Computed values

Task: estimate the DFT-HSE06 result for a substitutional Rh impurity at the Zn site (RhZn) in ZnO.
Answer: 0–0 transition energy for electron capture starting from charge state +1 1.34 eV, lattice reorganization energy λ (e⁻ capture, initial q = +1) 1.08 eV, average phonon energy for electron capture in charge state +1 63 meV, lower limit of the Huang-Rhys parameter for electron capture at q = +1 17.1 and classical energy barrier to non-radiative electron capture by the defect in charge state +1 0.02 eV

Q: What does PBE0 give for C on N's site next to Ge on Al's site in wurtzite AlN [P63mc]?
A: The binding energy of the complex for C_N (q = 0) + Ge_Al (q = +1) → (C_N-Ge_Al) (q = +1) (energy cost of separating the pair) is 0.65 eV, the binding energy of the complex for C_N (q = -1) + Ge_Al (q = +1) → (C_N-Ge_Al) (q = 0) (energy cost of separating the pair) is 1.44 eV and the binding energy of the complex for C_N (q = -1) + Ge_Al (q = -1) → (C_N-Ge_Al) (q = -2) (energy cost of separating the pair) is 0.16 eV.

Q: What does DFT-HSE06 give for the O–Be complex (OAs–BeGa) in GaAs (remark: the host may rearrange around Be_Ga–O_As(-2); the host may rearrange around O_As(-1))?
A: The binding energy of the complex for Fermi level at the conduction band minimum (energy cost of separating the pair) is 0.19 eV.

Q: What does r2SCAN+rVV10 give for the (101) La2Te surface [I4/mmm, #139] (outermost layer half a layer of La, subsurface Te)?
A: The workfunction is 2.92 eV.

Task: estimate the r2SCAN+U result for the (10-1) surface of CaLa2MoO6 [P21/c] (ending in O over O and O).
Answer: outward displacement of the outermost O atoms relative to the slab centre -0.30 Å

Q: What does r2SCAN with HSE06 band edges give for a substitutional Cr impurity at the Y site (CrY) in Y(SeO3)F [P2_1/m, #11]?
A: The number of unpaired spins in charge state +2 is 1, the number of unpaired spins in charge state +1 is 2, the number of unpaired spins in charge state 0 is 3, the number of unpaired spins in charge state -1 is 4 and the number of unpaired spins in charge state -2 is 5.

Task: estimate the DFT-HSE06 result for the vacancy–Sb complex (VSn–SbSn) in rutile SnO2 (remark: Sb_Sn–v_Sn can rearrange into a lower defect).
Answer: (3-/2-) charge transition level above the VBM 2.23 eV and (3-/2-) charge transition level below the CBM 0.61 eV

Task: estimate the DFT-r2SCAN result for the (001) marcasite-type RuSb2 surface [Pnnm, #58] (outermost layer RuSb2, subsurface RuSb2, from the bulk band edges).
Answer: ionization potential 4.42 eV

Q: What does DFT-HSE06 give for a substitutional P impurity at the S site (PS) in Rb2Pt3S4 [Fmmm, #69]?
A: The (0/+) charge transition level above the VBM is 0.16 eV, the (0/+) charge transition level below the CBM is 2.20 eV, the (-/0) charge transition level above the VBM is 0.78 eV and the (-/0) charge transition level below the CBM is 1.59 eV.

Q: What does DFT-HSE06 give for a Zn monovacancy (VZn) in HgZn3Se4 [Pmn2_1, #31] (position 2a, x/a = 0, y/b = 0.83, z/c = 0.49)?
A: The (0/2+) charge transition level above the VBM is 0.19 eV, the (0/2+) charge transition level below the CBM is 1.51 eV, the (2-/0) charge transition level above the VBM is 0.73 eV and the (2-/0) charge transition level below the CBM is 0.96 eV.

Q: What does DFT-r2SCAN give for Nb5B6 [Cmmm]?
A: The B–B nearest-neighbor distance is 1.81 Å and the dNN(Nb–B) is 2.37 Å.

Task: estimate the r2SCAN+rVV10 with HSE06 band edges result for a native O interstitial (O_i) in VO(PO4) [P4/n, #85] (remark: further charges may be stable).
Answer: (0/2+) charge transition level above the VBM 1.36 eV and (0/2+) charge transition level below the CBM 1.74 eV

Q: What does DFT-r2SCAN give for the (01-12) SrZn(CO3)2 surface [R-3, #148] (outermost layer half a layer of O, subsurface C, O, half a layer of O and SrZn)?
A: The γ_surf is 0.60 J m-2.

Q: What does DFT-r2SCAN give for the (001) Sc4O5 surface [I4/m, #87] (outermost layer Sc4O5, subsurface Sc4O5)?
A: The outward displacement of the outermost Sc atoms relative to the slab centre is -0.06 Å.

Task: estimate the r2SCAN with HSE06 band edges result for a substitutional Si impurity at the Al site (SiAl) in Al2Mo3O12 [Pbcn, #60] (remark: further charges may be stable).
Answer: ZPL (h⁺ capture at q = 0) 3.66 eV, Franck–Condon shift for hole capture at charge 0 1.04 eV, average vibrational quantum for hole capture by a center of charge 0 98 meV, lower bound on the Huang–Rhys factor S for hole capture in charge state 0 10.6, classical barrier height Eb for nonradiative h⁺ capture at q = 0 1.66 eV and photoluminescence peak energy for radiative recombination of a valence-band hole with the defect in charge state 0 2.62 eV

Q: What does r2SCAN+U give for the (001) Rb2CoF4 surface [I4/mmm, #139] (outermost layer RbF, subsurface CoF2)?
A: The γ_surf is 0.17 J m-2.

Task: estimate the r2SCAN+U result for the (101) perovskite Mn2CrSbO6 surface (outermost layer O, subsurface O and O).
Answer: Mn magnetic moment (topmost sites, within atomic spheres) 3.19 μB and Cr magnetic moment (topmost sites, within atomic spheres) 2.28 μB

Task: estimate the DFT-r2SCAN result for Rb/Ti site exchange in Rb2TiF6 [P6_3mc, #186] (charge: 0) (remark: ends as another defect, in which an exchanged atom lies far from the site that it was given).
Answer: ΔE for site exchange of a nearby atom pair 3.97 eV

Task: estimate the r2SCAN+rVV10 with HSE06 band edges result for a native P interstitial (P_i) in Sr2CaP2 [Ibam, #72] (in the growth environment that most promotes this defect) (remark: further charges may be stable).
Answer: defect formation energy at mid-gap 1.77 eV

Task: estimate the DFT-HSE06 result for a vacancy of Ge next to a vacancy of O in alpha-quartz GeO2 [P3121] (remark: the host may rearrange around v_Ge–v_O(-4); v_Ge–v_O(-4) may not be converged; v_Ge–v_O can rearrange into a lower defect; shallow levels aren't counted).
Answer: lowest stable net charge -4 e

Task: estimate the r2SCAN+rVV10 result for SmSI [R-3m, #166].
Answer: layer height h from lowest to highest nucleus 7.59 Å, layer strain upon isolation from the bulk 0.0 %, centre-to-centre layer separation in the crystal 10.91 Å and shortest interlayer contact distance d_min 4.24 Å

Task: estimate the r2SCAN with HSE06 band edges result for a N monovacancy (VN) in Zr3O3N2 [Cmcm, #63] (in the growth environment that most promotes this defect).
Answer: defect formation energy at mid-gap 1.74 eV

Task: estimate the DFT-r2SCAN result for the (111) surface of MgNi3C [Pm-3m] (ending in half a plane of C over MgNi3).
Answer: workfunction 4.70 eV

Task: estimate the r2SCAN+rVV10 with HSE06 band edges result for a substitutional C impurity at the As site (CAs) in CaAl2Si2-type BaMg2As2.
Answer: 0–0 transition energy for electron capture starting from charge state 0 1.11 eV, lattice reorganization energy λ (e⁻ capture, initial q = 0) 0.37 eV, average phonon energy for electron capture in charge state 0 29 meV, lower limit of the Huang-Rhys parameter for electron capture at q = 0 12.8, classical energy barrier to non-radiative electron capture by the defect in charge state 0 0.38 eV and peak emission energy Eem for electron capture at charge 0 (if radiative) 0.75 eV

Q: What does r2SCAN+rVV10 with HSE06 band edges give for I on Se's site in BaAsSe3 [P21/c] (site 4e at 0.36 0.5 0.27)?
A: The number of unpaired spins in charge state +1 is 0.00, the number of unpaired spins in charge state 0 is 1 and the number of unpaired spins in charge state -1 is 0.00.

Task: estimate the DFT-r2SCAN result for the (001) YPd2Ge2 surface [I4/mmm, #139] (outermost layer Y, subsurface Ge and, on the other side, outermost layer Ge, subsurface 2 Pd).
Answer: mean specific surface energy 1.35 J m-2 and azimuthally averaged mean surface stress (tensile > 0) 0.6 N/m

Task: estimate the DFT-HSE06 result for the (11-20) LaMnSbO6 surface [P312, #149] (outermost layer O, subsurface O and O, from the bulk band edges).
Answer: ionization potential 8.21 eV

Task: estimate the DFT-HSE06 result for Li on Ga's site next to P on N's site in wurtzite GaN [P63mc] (remark: Li_Ga–P_N can rearrange into a lower defect).
Answer: (2-/-) charge transition level above the VBM 1.94 eV and (2-/-) charge transition level below the CBM 1.26 eV

Q: What does r2SCAN with HSE06 band edges give for N on O's site in Si5O(PO4)6 [R-3] (site 18f at 0.02 0.82 0.41)?
A: The FWHM at 300 K of the luminescence from electron capture by a centre of charge 0 is 0.94 eV.

Q: What does DFT-HSE06 give for a native O interstitial (O_i) in BaBi2B4O10 [P2_1/c, #14]?
A: The (+/2+) charge transition level above the VBM is 0.53 eV, the (+/2+) charge transition level below the CBM is 4.17 eV, the (0/+) charge transition level above the VBM is 0.84 eV, the (0/+) charge transition level below the CBM is 3.86 eV, the (2-/0) charge transition level above the VBM is 2.12 eV and the (2-/0) charge transition level below the CBM is 2.57 eV.

Task: estimate the RPA+ on r2SCAN's orbitals result for Ni diffusing interstitially in ZnTe (net charge 0) (remark: this method missed its lab check).
Answer: Em (3D) 0.40 eV

Task: estimate the r2SCAN+rVV10 result for the (111) Cs2SnI6 surface [Fm-3m, #225] (outermost layer CsI3, subsurface Sn).
Answer: mean of the two principal surface stresses (tension positive) 0.0 N/m